First-principles data

Task: estimate the r²SCAN result for a Si–Si defect pair (Si(Ga)–Si(Ga)) in GaP (charge 0, Cs symmetry, local vibrational mode: the 3rd highest of 6) (remark: the structure may be metastable in r2SCAN).
Answer: deviation of the vibration direction from ⟨110⟩ for the defect's Si with the longer nearest-P distance 1 °